DFT results

zero-bias MIM junction of FE ZrO$_{2}$(111) (Pca2_1) with Ru(0001) on both sides, 6 cation planes thick, hcp Ru strained to fit the film, abrupt single-domain model, polarization counted from cubic fluorite, with 1 O added for each outermost cation at its top interface, at the top electrode by PBEsol on r2SCAN+rVV10 geometries (remark: the same calculation in r2SCAN+rVV10 missed its lab check; includes any change in the interface's bonding) → Φ$_{n}$(P away from electrode) − Φ$_{n}$(P toward electrode) 0.28 eV
a shorted capacitor of polar (Pca21) Hf0.5Zr0.5O2 (001) between Ti-ended TiN(111) electrodes, 8 cation planes thick, ordered alloy, rock-salt TiN strained to fit the film, abrupt single-domain model, polarization counted from cubic fluorite, with 1/2 O added and 1/2 H added for each outermost cation at its top interface, at the bottom electrode by RPBE on r2SCAN+rVV10 geometries (remark: the same calculation in r2SCAN+rVV10 missed its lab check; includes any change in the interface's bonding) → Φ$_{n}$(P away from electrode) − Φ$_{n}$(P toward electrode) 0.55 eV
zero-bias MIM junction of FE ZrO$_{2}$(001) (Pca2_1) with Pt(111) on both sides, t$_{FE}$ = 8 cation layers, Pt (fcc) strained to the FE, abrupt interfaces, single domain, P referenced to Fm-3m fluorite by TASK on r2SCAN+rVV10 geometries (remark: the same calculation in r2SCAN+rVV10 missed its lab check; the electrode is strained by up to 5.3%; an electrode reconstructed; includes any change in the interface's bonding) → Φ$_{n}$(P away from electrode) − Φ$_{n}$(P toward electrode) -0.43 eV
zero-bias MIM junction of FE Hf$_{0.5}$Zr$_{0.5}$O$_{2}$(111) (Pca2_1) with Ru(0001) on both sides, 6 cation planes thick, ordered alloy, hcp Ru strained to fit the film, abrupt single-domain model, polarization counted from cubic fluorite, with W in place of the metal of the electrode's first plane at its top interface, at the bottom electrode by PBEsol on r2SCAN+rVV10 geometries (remark: the same calculation in r2SCAN+rVV10 missed its lab check; includes any change in the interface's bonding) → Φ$_{n}$(P away from electrode) − Φ$_{n}$(P toward electrode) -0.26 eV
a shorted capacitor of polar (Pca21) HfO2 (111) between Au(111) electrodes, 6 cation planes thick, fcc Au strained to fit the film, abrupt single-domain model, polarization counted from cubic fluorite by PBEsol on r2SCAN+rVV10 geometries (remark: the same calculation in r2SCAN+rVV10 missed its lab check; the electrode is strained by up to 7.7%; an electrode reconstructed; includes any change in the interface's bonding) → Φ$_{n}$(P away from electrode) − Φ$_{n}$(P toward electrode) 0.51 eV
short-circuited Pt(111)/Hf$_{0.5}$Zr$_{0.5}$O$_{2}$(111)/Pt(111) capacitor with the film in the ferroelectric Pca2_1 phase, 6 cation planes thick, ordered alloy, fcc Pt strained to fit the film, abrupt single-domain model, polarization counted from cubic fluorite, with 1/2 O removed and 1/2 N added for each outermost cation at its top interface, at the bottom electrode by LDA on r2SCAN+rVV10 geometries (remark: the same calculation in r2SCAN+rVV10 missed its lab check; an electrode reconstructed; includes any change in the interface's bonding) → Φ$_{n}$(P away from electrode) − Φ$_{n}$(P toward electrode) 0.06 eV
zero-bias MIM junction of FE Hf$_{0.5}$Zr$_{0.5}$O$_{2}$(001) (Pca2_1) with W(110) on both sides, t$_{FE}$ = 10 cation layers, cation-ordered, W (bcc) strained to the FE, abrupt interfaces, single domain, P referenced to Fm-3m fluorite by RPBE on r2SCAN+rVV10 geometries (remark: the same calculation in r2SCAN+rVV10 missed its lab check; includes any change in the interface's bonding) → Φ$_{n}$(P away from electrode) − Φ$_{n}$(P toward electrode) -0.46 eV
a shorted capacitor of polar (Pca21) Hf0.5Zr0.5O2 (001) between Si-ended CoSi2(001) electrodes, 8 cation planes thick, ordered alloy, fluorite-type CoSi2 strained to fit the film, abrupt single-domain model, polarization counted from cubic fluorite, with 1/2 O removed and 1/2 N added for each outermost cation at its top interface, at the top electrode by PBEsol with a finer k-mesh on r2SCAN+rVV10 geometries (remark: the same calculation in r2SCAN+rVV10 missed its lab check; the electrode is strained by up to 5.1%; includes any change in the interface's bonding) → Φ$_{n}$(P away from electrode) − Φ$_{n}$(P toward electrode) -0.54 eV